crystal; space group; method; remark; result
CsTe2O6; Fd-3m, #227; DFT (r2SCAN); -; "elastic constant C11 215 GPa; elastic constant C12 72.6 GPa; elastic constant C44 54.4 GPa"
TaPt2Cu2; C2/m, #12; DFT (r2SCAN); -; "elastic constant C11 357 GPa; elastic constant C12 206 GPa; elastic constant C13 160 GPa; elastic constant C22 298 GPa; elastic constant C23 196 GPa; elastic constant C33 308 GPa"
V2SeS3; C2/m, #12; r²SCAN+rVV10; -; elastic constant C46 -20.2 GPa
HgTe; Pnma, #62; r²SCAN+rVV10; -; "elastic constant C44 10.8 GPa; elastic constant C55 14.3 GPa; elastic constant C66 6.8 GPa"
Ta5VC6; C2/m, #12; DFT (r2SCAN); -; "elastic constant C44 253 GPa; elastic constant C55 247 GPa; elastic constant C66 223 GPa; elastic constant C15 -39.5 GPa; elastic constant C25 34.1 GPa; elastic constant C35 -6.2 GPa"
K3Ir2H9; P63/mmc, #194; DFT (r2SCAN); -; "elastic constant C11 38.0 GPa; elastic constant C12 14.8 GPa; elastic constant C13 9.8 GPa; elastic constant C33 47.7 GPa; elastic constant C44 8.4 GPa"
PtSe2; R-3m, #166; r²SCAN+rVV10; -; "elastic constant C11 146 GPa; elastic constant C12 49.2 GPa; elastic constant C13 16.3 GPa; elastic constant C33 35.2 GPa; elastic constant C44 8.2 GPa; elastic constant C14 -1.6 GPa"
P4O6; P21/m, #11; r²SCAN+rVV10; elastically unstable; "elastic constant C11 21.1 GPa; elastic constant C12 2.4 GPa; elastic constant C13 6.3 GPa; elastic constant C22 26.8 GPa; elastic constant C23 10.1 GPa; elastic constant C33 22.3 GPa"